Calculated properties

Task: estimate the r2SCAN meta-GGA result for a free-standing 0.57 nm diameter [010] nanowire of Ni2Si [Pnma] (9 atoms per repeat, as Ni6Si3, 300 K, current along the wire) (remark: not checked against measurements; magnetic here, unlike the bulk, perhaps spuriously; functionals differ widely on its moments; another spin state competes).
Answer: σ/σ_bulk in the constant relaxation time approximation with τ = τ_bulk 0.927 and percentage of ballistic conductance carried by majority-spin electrons 58 %